Simulation summary

SnPtS<sub>4</sub> in P2/m, ultrathin sheet, thickness of 3 layers by PBE+D3(BJ) -> electron band mass 0.64 m_0
MgHgSi<sub>2</sub>S<sub>5</sub>O in P1 by WC -> electron band mass 0.19 m_0
CsRb<sub>3</sub>PbCl<sub>6</sub> in R-3c by PBE -> electron band mass 1.34 m_0
MoSeTe in P6<sub>3</sub>mc by LDA (VWN) -> electron band mass 0.49 m_0
NaInF<sub>4</sub> in R-3m by LDA -> electron band mass 0.54 m_0
ordered Cd<sub>0.2</sub>Hg<sub>0.2</sub>Zn<sub>0.6</sub>S in R3m by PBE -> electron band mass 0.14 m_0
Y<sub>3</sub>AlIn<sub>2</sub>N<sub>6</sub> in P3m1 by PBEsol -> electron band mass 0.19 m_0
platinum disulfide (PtS<sub>2</sub>) in P-3m1, ultrathin sheet, 1L nanosheet by PBE+D3(BJ) -> electron band mass 0.39 m_0
ordered PbHf<sub>0.25</sub>Zr<sub>0.75</sub>S<sub>3</sub> in Pm by LDA -> electron band mass 0.69 m_0
YLuNi2Sb2 in P-4m2 by r2SCAN+rVV10 -> electron band mass 0.72 m_0
CaCo2S4 in Fd-3m by SCAN -> electron band mass 0.61 m_0
In<sub>3</sub>Al<sub>2</sub>GaN<sub>6</sub> in P31m by PBEsol -> electron band mass 0.12 m_0